Computed values

## As4GaNSb4 [I-4, #82], lattice parameters set to In4GaNAs4 values
HSE06 results
N(E) within ~0.2 eV of EF: 0.312 states/eV per atom

## La2O3Y [P-3m1, #164], (0001) plane strained biaxially by -2.4%
r²SCAN results
N(E) within ~0.2 eV of EF: 0.451 states/eV per atom
elastic strain energy: 9.304 meV per atom
average in-plane stress (tensile positive): -4.320 GPa

## HfTi3N4 [Pmmm]
PBEsol results
N(E) within ~0.2 eV of EF: 0.378 states/eV per atom

## CSi7Sn2 [R3m, #160], (0001) plane strained biaxially by +0.75%
HSE06 results
N(E) within ~0.2 eV of EF: 0.037 states/eV per atom
elastic strain energy: 1.455 meV per atom
average in-plane stress (tensile positive): 1.524 GPa

## CGaMo2 [R3m, #160]
optB86b-vdW results
N(E) within ~0.2 eV of EF: 0.535 states/eV per atom
mean magnitude of the group velocity on the Fermi surface: 4.434 10⁵ m/s

## GeNiPd [P4/nmm, #129], (110) plane strained biaxially by -1.5%
rev-vdW-DF2 results
N(E) within ~0.2 eV of EF: 0.172 states/eV per atom

## C2Si3Sn3 [P3m1, #156]
PBEsol results
N(E) within ~0.2 eV of EF: 0.322 states/eV per atom

## Ge2Ni2Sc [I4/mmm, #139], lattice parameters set to ScNi2Si2 values
LDA results
N(E) within ~0.2 eV of EF: 0.689 states/eV per atom

## Cu4MnSe4 [I-42m, #121], at 4 gigapascals
N12 results
N(E) within ~0.2 eV of EF: 0.340 states/eV per atom
spin polarization ratio near the Fermi energy: 99.82 %
largest atomic spin magnetic moment: 2.935 μB

## CoPdSn2 [P-3m1, #164], lattice parameters set to CoCuSn2 values
LDA results
N(E) within ~0.2 eV of EF: 0.550 states/eV per atom
mean magnitude of the group velocity on the Fermi surface: 6.167 10⁵ m/s

## N2Ra [C2/c, #15]
HSEsol results
N(E) within ~0.2 eV of EF: 0.427 states/eV per atom

## Cu4Si [I4/m, #87], +2.25% uniaxial deformation along [001], cell otherwise fixed
optB88-vdW results
N(E) within ~0.2 eV of EF: 0.276 states/eV per atom
elastic strain energy: 3.063 meV per atom
applied uniaxial stress (σ > 0 for tension): 3.788 GPa

## Y2ZrInO [P4/mmm]
WC results
N(E) within ~0.2 eV of EF: 0.666 states/eV per atom

## Hf3N4Ti [Pmmm, #47]
BLYP results
N(E) within ~0.2 eV of EF: 0.379 states/eV per atom

## Ni3Si [I4/mmm]
r2SCAN-L results
N(E) within ~0.2 eV of EF: 0.648 states/eV per atom
mean magnitude of the group velocity on the Fermi surface: 3.616 10⁵ m/s
structural energy difference relative to the Pm-3m form: 42.70 meV per atom

## Mo6NbV [Amm2, #38]
SOGGA results
N(E) within ~0.2 eV of EF: 0.518 states/eV per atom

## MgSnTa2 [P4/mmm, #123]
HSE12s results
N(E) within ~0.2 eV of EF: 0.346 states/eV per atom
mean magnitude of the group velocity on the Fermi surface: 5.546 10⁵ m/s

## AuPd2Zn [I4/mmm, #139]
optB88-vdW results
N(E) within ~0.2 eV of EF: 0.271 states/eV per atom
mean magnitude of the group velocity on the Fermi surface: 8.570 10⁵ m/s

## CoMn3Ni4 [P4/mmm]
PBEsol+SOC results
remark: not the ground state
N(E) within ~0.2 eV of EF: 1.346 states/eV per atom
largest atomic spin magnetic moment: 1.731 μB
largest orbital moment magnitude on any atom: 0.079 μB

## LuPt2Si2 [I4/mmm, #139], lattice parameters set to LuCr2Si2 values
BLYP results
N(E) within ~0.2 eV of EF: 0.384 states/eV per atom

## MoZn4Zr [F-43m, #216], (111) in-plane biaxial strain of +1%, no out-of-plane cell relaxation
LAK results
N(E) within ~0.2 eV of EF: 0.408 states/eV per atom

## Rh3Sb [Pm-3m, #221]
HISS results
N(E) within ~0.2 eV of EF: 0.211 states/eV per atom
mean magnitude of the group velocity on the Fermi surface: 5.174 10⁵ m/s

## InNi2Si2 [I4/mmm, #139]
PBEsol results
N(E) within ~0.2 eV of EF: 0.472 states/eV per atom
C11: 165.1 GPa
C12: 96.50 GPa
C13: 112.2 GPa
C33: 181.7 GPa
C44: -6.94 GPa

## FeIrSe6Sr [P312, #149]
OFR2 results
N(E) within ~0.2 eV of EF: 0.451 states/eV per atom
spin polarization ratio near the Fermi energy: 34.15 %
largest atomic spin magnetic moment: 1.621 μB